Simulation summary

Within SG4, a substitutional carbon impurity at the nitrogen site (CN) in Zr₅Ge₃N in P6₃/mcm (1 out of 4) (remark: doubtful: it includes the strain energy of another functional's geometry) is found to have a substitution energy of 1.99 eV.
Pt substituting for Rh in HfRh2Ga in I4/mmm (1 in 16) was studied in BEEF-vdW (remark: doubtful: it includes the strain energy of another functional's geometry), where its substitution energy equals 0.10 eV.
Within r2SCAN, a substitutional phosphorus impurity at the selenium site (PSe) (6-fold site) in Y₄Se₃O₂ in C2/m (1 out of 9) is found to have a substitution energy of -0.25 eV.
Ru substituting for Fe (next to 6 Fe, 2 Ni and 4 Pt) in Fe3Pt2Ni3 in P4mm (1 in 12) was studied in r2SCAN, where its substitution energy equals 0.67 eV.
A substitutional platinum impurity at the iridium site (Pt_Ir) in Cu3Au-type Ir₃V (1 out of 24) was studied in PBEsol, where its substitution energy equals 0.09 eV.
A substitutional silver impurity at the thallium site (AgTl) (site 2 of 2) in TlAuSb in Pna2₁ (1 out of 8) was studied in HSE06, where its substitution energy equals 0.61 eV.
A substitutional antimony impurity at the nitrogen site (SbN) (site 5 of 5) in ordered In₀.₈Ga₀.₂N in R3m (1 out of 15) was studied in optPBE-vdW (remark: doubtful: it includes the strain energy of another functional's geometry), where its substitution energy equals 3.49 eV.
P substituting for S (site 2 of 2) in Pt3S2Se2Te2 in P3m1 (1 in 8) was studied in HSE06+D3(BJ) (remark: doubtful: it includes the strain energy of another functional's geometry), where its substitution energy equals -0.20 eV.
A substitutional iron impurity at the nickel site (FeNi) in NiRh₅Ta₂ in Pbam (1 out of 4) was studied in r²SCAN+rVV10, where its substitution energy equals 0.33 eV.
Within optB86b-vdW, a substitutional silicon impurity at the germanium site (SiGe) in double perovskite La₂MgGeO₆ (1 out of 4) (remark: doubtful: it includes the strain energy of another functional's geometry) is found to have a substitution energy of -3.20 eV.
A substitutional manganese impurity at the scandium site (MnSc) in Ga₂Cu₃Sc in P6₃/mmc (1 out of 6) was studied in r2SCAN, where its substitution energy equals 1.58 eV.
Within r2SCAN, a substitutional zinc impurity at the cadmium site (ZnCd) (site 4 of 4) in HgCd₄SeTe₄ in Cm (1 out of 12) is found to have a substitution energy of 0.01 eV.
A substitutional tin impurity at the germanium site (SnGe) (site 1 of 2) in Si₃CGe₂ in P3m1 (1 out of 8) was studied in PBEsol, where its substitution energy equals 1.05 eV.
Within HSE06, a substitutional lutetium impurity at the titanium site (LuTi) (11-fold site) in SnTi₂ in P6₃/mmc (1 out of 24) is found to have a substitution energy of 0.66 eV.
Within r2SCAN, a substitutional molybdenum impurity at the aluminum site (MoAl) in double perovskite strontium aluminum tantalate (1 out of 4) is found to have a substitution energy of 4.59 eV.
A substitutional vanadium impurity at the silicon site in ordered Si₀.₅Ge₀.₅O₂ in Cmmm (1 out of 4) was studied in PBEsol, where its substitution energy equals 1.20 eV.
Within MACE-MPA-0 (machine-learned potential), Pb substituting for Ga (site 1 of 2) in InCu3Ga4O8 in Pmm2 (1 in 8) is found to have a substitution energy of 3.88 eV.
A substitutional phosphorus impurity at the nitrogen site (PN) (site 2 of 6) in ZrHf₆CN₆ in Cm (1 out of 18) was studied in SevenNet-l3i5 (machine-learned potential), where its substitution energy equals 2.11 eV.
La substituting for Pu in PuAl2 in Fd-3m (1 in 16) was studied in GAM, where its substitution energy equals -0.19 eV.
Sn substituting for Bi in BaPd4Bi2 in P42/mnm (1 in 8) was studied in PBEsol, where its substitution energy equals -0.49 eV.
Within SevenNet-0+D3(BJ) (machine-learned potential), a substitutional sulfur impurity at the gallium site (SGa) in digallium pentatelluride in I4/m (1 out of 8) is found to have a substitution energy of 1.17 eV.
As substituting for Te in Rb5NaO2Te in P4/mmm (1 in 4) was studied in MS0 (remark: doubtful: it includes the strain energy of another functional's geometry), where its substitution energy equals 2.77 eV.
Ag substituting for Mg in Ba2MgAu3Zn4 in P-4m2 (1 in 4) was studied in optB88-vdW (remark: doubtful: it includes the strain energy of another functional's geometry), where its substitution energy equals 0.16 eV.
F substituting for Cl (site 4 of 4) in KMo2O2Cl7 in C2/c (1 in 14) was studied in r2SCAN, where its substitution energy equals -1.81 eV.